DFT results

crystal & case & theory & remark & result \\
\hline
Si(100)-(2×1) saturated with coadsorbed NH₂ and H (one of each per dimer, NH₂ in a same-side arrangement along the row) & etch step (*Si)2(*SiH)Si(NH2) + HBr(g) → (*Si)2SiBr(NH2) + *SiH2 (HBr breaking the Si-Si dimer bond), 1.18 nm² slab model & HSE06-D3(BJ)//r2SCAN+rVV10 & its k-points omit Γ, so the gap may be too wide & calculated electronic gap of the starting thin slab model, counting surface states 1.96 eV; highest occupied level of the slab relative to the vacuum level before reaction -4.84 eV; energy of the lowest unoccupied state of the initial slab, referenced to vacuum -2.87 eV; calculated HOMO–LUMO gap of the thin slab at the transition state, including surface states 2.04 eV; calculated HOMO–LUMO gap of the thin slab with the reaction products adsorbed, including surface states 2.06 eV \\
bare AlAs(110) & reaction SiH4(g) → SiH3* + H* (dissociative adsorption; SiH3 goes to the As atom and H to the Al atom) at two bonded surface atoms (bare Al and bare As), lateral cell size 1.36 nm² & HSE06-D3(BJ)//r2SCAN+rVV10 & its k-points omit Γ, so the gap may be too wide & calculated E_gap (thin slab, incl. surface states, before reaction) 2.20 eV; highest occupied level of the slab relative to the vacuum level before the reaction -6.00 eV; E_LUMO of the slab vs. vacuum (before the step) -3.80 eV; calculated HOMO–LUMO gap of the thin slab with adsorbed reaction products (including surface states) 2.29 eV \\
α-cristobalite SiO₂(101) slab terminated by 4.9 single Si–OH groups per nm² of surface & etch step (*O)3SiF + HF(g) + MeOH(g) → (*O)2SiF2 + *OH + CH3OH(g) (HF breaking the Si-O back bond, with MeOH as the proton's relay), 1.63 nm² slab model & HSE06-D3(BJ)//r2SCAN+rVV10 & - & calculated electronic gap of the starting thin slab model, counting surface states 7.75 eV; highest occupied level of the slab relative to the vacuum level before reaction -9.15 eV; energy of the lowest unoccupied state of the initial slab, referenced to vacuum -1.40 eV; calculated E_g (thin slab with surface states, after the step, any gaseous product desorbed) 7.57 eV; top of the slab's occupied states relative to vacuum at the end of the step, with any evolved gas removed -9.19 eV; slab LUMO energy vs. vacuum after reaction, with any gas-phase product removed -1.62 eV \\
β-Si3N4(0001) with 6.0 OH and 6.0 NH per nm² & etch step (*N)SiF3 + HF(g) + HF(g) → *NH + HF(g) + SiF4(g) (HF breaking the last Si-N back bond, with a second HF as the proton's relay; once the site has reacted with 2 HF), 1.50 nm² cell & HSE06-D3(BJ)//r2SCAN+rVV10 & one edge is a state of the slab's back; the surface is metastable, as it has a lower form & calculated electronic gap of the starting thin slab model, counting surface states 5.02 eV; highest occupied level of the slab relative to the vacuum level before reaction -7.11 eV; energy of the lowest unoccupied state of the initial slab, referenced to vacuum -2.09 eV \\
bare amorphous HfO2 & reaction MoO2Cl2 → MoO2Cl* + Cl* (dissociative adsorption), 1.19 nm² cell & HSE06-D3(BJ)//r2SCAN+rVV10 & one patch of a glass that a learned potential made & calculated E_gap (thin slab, incl. surface states, before reaction) 5.28 eV; highest occupied level of the slab relative to the vacuum level before the reaction -7.80 eV; E_LUMO of the slab vs. vacuum (before the step) -2.52 eV; calculated HOMO–LUMO gap of the thin slab with adsorbed reaction products (including surface states) 3.95 eV \\
(100)-oriented Si₀.₅Ge₀.₅ with every surface dimer passivated as Si–OH and Ge–H, on alternate sides of the dimer row & etch step (*Ge)(*GeH)(*Si)Si(OH) + HF(g) → (*Ge)(*GeH)(*Si)SiF + H2O(g) (HF replacing OH), reactant geometry at Si: r(Si–O) = 1.66, r(Si–Si) = 2.36, r(Si–Ge) = 2.40 and 2.47 Å, scissile bond 1.66 Å, A_cell = 1.22 nm² & HSE06-D3(BJ)//r2SCAN+rVV10 & its k-points omit Γ, so the gap may be too wide; one random arrangement of the alloy & calculated electronic gap of the starting thin slab model, counting surface states 1.89 eV; highest occupied level of the slab relative to the vacuum level before reaction -4.99 eV; energy of the lowest unoccupied state of the initial slab, referenced to vacuum -3.10 eV; calculated HOMO–LUMO gap of the thin slab at the transition state, including surface states 1.86 eV; calculated E_g (thin slab with surface states, after the step, any gaseous product desorbed) 1.89 eV; top of the slab's occupied states relative to vacuum at the end of the step, with any evolved gas removed -5.17 eV \\
clean Si(001)-2×1, strained by +1.5% in its plane & neutral C atom on Si's site, lateral cell size 2.44 nm² & HSE06-D3(BJ)//r2SCAN+rVV10 & its k-points omit Γ, so the gap may be too wide & calculated gap of the thin slab with its surface states (with C in the third atomic layer (between the dimer rows)) 0.67 eV; highest occupied level of the slab (with C in the third atomic layer (between the dimer rows), relative to vacuum) -5.35 eV; lowest unoccupied level of the slab (with C in the third atomic layer (between the dimer rows), relative to vacuum) -4.68 eV; calculated gap of the thin slab with its surface states (with C in the third atomic layer (under a dimer row)) 0.73 eV; highest occupied level of the slab (with C in the third atomic layer (under a dimer row), relative to vacuum) -5.39 eV; lowest unoccupied level of the slab (with C in the third atomic layer (under a dimer row), relative to vacuum) -4.66 eV \\